Simulation summary

* triclinic C4H10BClN2O (P-1): r2SCAN+rVV10 number of 2p electrons per oxygen atom in filled states 4.3, oxygen 2p band centre (filled states only, valence band top at zero) -3.20 eV, number of 2p electrons per nitrogen atom in filled states 3.5, nitrogen 2p band centre (filled states only, valence band top at zero) -3.95 eV, number of 3p electrons per chlorine atom in filled states 5.1, chlorine 3p band centre (filled states only, valence band top at zero) -1.68 eV
* γII-dilithium manganese silicate: r2SCAN+U average Bader volume of Li 3.0 Å3, average Bader volume of Mn 11.9 Å3, average Bader volume of Si 2.8 Å3, average Bader volume of O 16.0 Å3